Simulation summary

Crystal  Symmetry  System  Theory  Remark  Result  experiment
monoclinic WVZr4N6  No. 12  -  DFT (PBEsol)  not the ground state  electronic density of states near the Fermi level (within about 0.4 eV) 0.435 states/eV per atom; spin polarisation near the Fermi level 15.66 %; highest spin moment of any atom 1.206 μB  -
monoclinic Sb2AsSe  No. 12  -  DFT (r2SCAN)  doubtful: the cells may differ in a second way, such as a distortion that only some of them made, so their differences needn't come from the stated change  electronic density of states near the Fermi level (within about 0.4 eV) 0.497 states/eV per atom; max. Γ phonon freq. (computed cell) 152.2 cm⁻¹  -
monoclinic Zn2PdLaCa  No. 5  -  DFT (r2SCAN)  -  electronic density of states near the Fermi level (within about 0.4 eV) 0.589 states/eV per atom; max. Γ phonon freq. (computed cell) 226.9 cm⁻¹; E_mix (ref. Ca2PdZn2 and La2PdZn2, both Immm) 13.12 meV/atom  -
trigonal ordered TiMoSe2.5Te1.5  No. 156  on the lattice of W2Mo2Se5Te3  hybrid DFT (HSE06)  -  electronic density of states near the Fermi level (within about 0.4 eV) 0.199 states/eV per atom  -
orthorhombic SnAlTa  No. 74  -  DFT (r2SCAN)  -  electronic density of states near the Fermi level (within about 0.4 eV) 0.412 states/eV per atom; max. Γ phonon freq. (computed cell) 317.2 cm⁻¹  -
orthorhombic Co2VZr3  No. 42  -  DFT (PBEsol)  -  electronic density of states near the Fermi level (within about 0.4 eV) 1.302 states/eV per atom; max. Γ phonon freq. (computed cell) 233.2 cm⁻¹  -
monoclinic CuGe2Sb2As  No. 8  -  r²SCAN+SOC  -  electronic density of states near the Fermi level (within about 0.4 eV) 0.107 states/eV per atom  -
tetragonal PdFe2Nb2Ti  No. 107  -  DFT (PBEsol)  -  electronic density of states near the Fermi level (within about 0.4 eV) 0.916 states/eV per atom; G_VRH 71.61 GPa; Young's modulus (Voigt–Reuss–Hill average) 193.2 GPa; max. Γ phonon freq. (computed cell) 326.2 cm⁻¹; E_mix (ref. Ti3Fe2Pd and Nb3Fe2Pd, both P4/mmm) -10.56 meV/atom; VRH Poisson's ratio 0.349  -
orthorhombic Ag2CuIr3Sc6  No. 71  -  DFT (r2SCAN)  -  electronic density of states near the Fermi level (within about 0.4 eV) 0.563 states/eV per atom; max. Γ phonon freq. (computed cell) 279.3 cm⁻¹; E_mix (ref. Sc2IrCu and Sc2IrAg, both Fm-3m) 1.080 meV/atom  -
Au6ZnCu2  P-1  -  vdW-DF3-opt1  -  electronic density of states near the Fermi level (within about 0.4 eV) 0.291 states/eV per atom  -
SrScIn  P4/nmm  -  DFT (LDA)  -  electronic density of states near the Fermi level (within about 0.4 eV) 0.802 states/eV per atom  -
orthorhombic CrV3B2  No. 42  -  hybrid DFT (HSE06)  -  electronic density of states near the Fermi level (within about 0.4 eV) 0.453 states/eV per atom; max. Γ phonon freq. (computed cell) 679.2 cm⁻¹  -
orthorhombic PbIr  No. 63  -  rev-vdW-DF2  -  electronic density of states near the Fermi level (within about 0.4 eV) 0.864 states/eV per atom; max. Γ phonon freq. (computed cell) 156.1 cm⁻¹  -
SnPbGe10  Cm  -  r²SCAN+rVV10+SOC  -  electronic density of states near the Fermi level (within about 0.4 eV) 0.077 states/eV per atom  -
orthorhombic In2AlMg  No. 22  -  hybrid DFT (HSE06)  -  electronic density of states near the Fermi level (within about 0.4 eV) 0.359 states/eV per atom; max. Γ phonon freq. (computed cell) 201.3 cm⁻¹; E_mix (ref. MgIn3 and MgAl3, both I4/mmm) 61.49 meV/atom  -
Hf2ZrRh6Ga3  Immm  -  r²SCAN+SOC  -  electronic density of states near the Fermi level (within about 0.4 eV) 0.286 states/eV per atom  -
AgS  C2/m  -  hybrid DFT (HSE06)  doubtful: it relaxed to a cell whose proportions differ from the given one's by over 8%  electronic density of states near the Fermi level (within about 0.4 eV) 0.114 states/eV per atom; max. Γ phonon freq. (computed cell) 341.4 cm⁻¹  -
cubic perovskite strontium ferrate(IV)  -  -  PBEsol+SOC  -  electronic density of states near the Fermi level (within about 0.4 eV) 0.256 states/eV per atom; highest spin moment of any atom 2.802 μB; maximum absolute local orbital moment 0.023 μB  ordered moment = 2.7 μB (cubic perovskite, for Fe, spiral order, near-stoichiometric oxygen)
Y2Ni4Ge2SbAs  Amm2  -  DFT (r2SCAN)  -  electronic density of states near the Fermi level (within about 0.4 eV) 0.478 states/eV per atom; G_VRH 43.87 GPa; Young's modulus (Voigt–Reuss–Hill average) 117.4 GPa; max. Γ phonon freq. (computed cell) 270.5 cm⁻¹; E_mix (ref. YNi2GeAs and YNi2GeSb, both I4mm) -0.442 meV/atom; VRH Poisson's ratio 0.338  -
monoclinic CrY2N  No. 12  -  DFT (r2SCAN)  -  electronic density of states near the Fermi level (within about 0.4 eV) 0.531 states/eV per atom; spin polarisation near the Fermi level 4.26 %; highest spin moment of any atom 4.171 μB  -
Ag10PtAu  Fmmm  +1.5% biaxial strain in the (100) plane  SOGGA  -  electronic density of states near the Fermi level (within about 0.4 eV) 0.282 states/eV per atom; strain energy E_s 4.654 meV/atom; direction-averaged in-plane stress σ_ip (positive for tension) 3.087 GPa  -
ZrCuSn  P-6m2  -  rev-vdW-DF2  -  electronic density of states near the Fermi level (within about 0.4 eV) 0.443 states/eV per atom  -
tetragonal AlPd3  No. 140  -  DFT (r2SCAN)  -  electronic density of states near the Fermi level (within about 0.4 eV) 0.514 states/eV per atom  -
ZrSc2Pt3Pd3In3  Imm2  +2% biaxial strain in the (100) plane  r²SCAN+D3(BJ)  -  electronic density of states near the Fermi level (within about 0.4 eV) 0.488 states/eV per atom; strain energy E_s 9.625 meV/atom; direction-averaged in-plane stress σ_ip (positive for tension) 4.238 GPa  -
WFe4  Fmmm  -  DFT (PBEsol)  doubtful: it relaxed to a cell whose proportions differ from the given one's by over 8%  electronic density of states near the Fermi level (within about 0.4 eV) 0.796 states/eV per atom; spin polarisation near the Fermi level 16.89 %; max. Γ phonon freq. (computed cell) 303.8 cm⁻¹; highest spin moment of any atom 2.484 μB  -
orthorhombic Pt2ScMgSr  No. 22  -  mBEEF  -  electronic density of states near the Fermi level (within about 0.4 eV) 0.507 states/eV per atom  -
orthorhombic CoNi  No. 70  -  r²SCAN+rVV10  -  electronic density of states near the Fermi level (within about 0.4 eV) 0.820 states/eV per atom; spin polarisation near the Fermi level -67.98 %; highest spin moment of any atom 1.962 μB  CoNi (Fm-3m): ordered moment = 1.8 μB (for Co, neutron diffraction)
trigonal V5HfC3N3  No. 156  -  DFT (PBEsol)  -  electronic density of states near the Fermi level (within about 0.4 eV) 0.524 states/eV per atom; G_VRH 157.3 GPa; Young's modulus (Voigt–Reuss–Hill average) 403.2 GPa; C11 550.6 GPa; C12 168.8 GPa; C13 180.3 GPa  -
Cr3WSb8  P422  -  DFT (r2SCAN)  -  electronic density of states near the Fermi level (within about 0.4 eV) 0.510 states/eV per atom; spin polarisation near the Fermi level 24.18 %; highest spin moment of any atom 3.885 μB  -
monoclinic MoMgSe4  No. 15  -  DFT (r2SCAN)  -  electronic density of states near the Fermi level (within about 0.4 eV) 0.335 states/eV per atom  -
trigonal MoTiGeC3  No. 156  +0.8% biaxial strain in the (0001) plane  DFT (r2SCAN)  -  electronic density of states near the Fermi level (within about 0.4 eV) 0.172 states/eV per atom; strain energy E_s 1.929 meV/atom; direction-averaged in-plane stress σ_ip (positive for tension) 2.914 GPa  -
In2B5N4As3  Cm  -  DFT (PBEsol)  -  electronic density of states near the Fermi level (within about 0.4 eV) 0.204 states/eV per atom  -